Ni5Co3Nb4 (Amm2, #38) by PET-OMat-S (machine-learned potential) → bulk modulus 195 GPa
Pt3B2 (R-3c) by DFT (PBEsol) → bulk modulus 267 GPa
Pd6Au5In (Immm) by PET-OMat-S (machine-learned potential) → bulk modulus 142 GPa
Fe2Co2Ni (I4mm) by PET-OMat-S (machine-learned potential) → bulk modulus 152 GPa
CuPt4 (I4/m, #87) by MACE-MPA-0 (machine-learned potential) → bulk modulus 227 GPa
Zn3NiPt (C2/c, #15) by MACE-MPA-0 (machine-learned potential) → bulk modulus 137 GPa
Cd2Mg2TeS3 (Cm, #8) by DFT (PBEsol) → bulk modulus 53 GPa
Ca3STe2 (P63/mmc) by PET-OMat-S (machine-learned potential) → bulk modulus 41 GPa
Fe2BaSi2 (I4/mmm, #139) by DFT (PBEsol) → bulk modulus 72 GPa
AlO (Immm) by DFT (r2SCAN) → bulk modulus 111 GPa
Al3Ga2Zr (C2/c, #15) by PET-MAD-S 1.6 (machine-learned potential) → bulk modulus 91 GPa
RhCuF6 (P-31c, #163) by DFT (PBEsol) → bulk modulus 59 GPa
Ag3Zr2 (P4/nmm, #129) by PET-OMat-S (machine-learned potential) → bulk modulus 104 GPa
BaSrPd2Te2 (Pc) by MACE-MPA-0 (machine-learned potential) → bulk modulus 47 GPa
LaMgNO (Pca21, #29) by DFT (PBEsol) → bulk modulus 96 GPa
Bi2Au3Na2Rb (R-3m, #166) by SevenNet-l3i5+D3(BJ) (machine-learned potential) → bulk modulus 30 GPa